| crystal | case | theory | remark | initial-state contribution to the Se 3d core-level shift relative to substitutional Se on the Si site in charge state 0 [eV] |
|---|---|---|---|---|
| zinc-blende Si₀.₅Ge₀.₅ | Se atom occupying a Si lattice site, an ordered alloy, charge +2, atom: Se with 4 Ge at 2.58 to 2.59 Å, part of the defect | r2SCAN ΔSCF | such values missed their lab check, which had only other elements; one k-point can split like atoms by about 0.3 eV | 1.22 |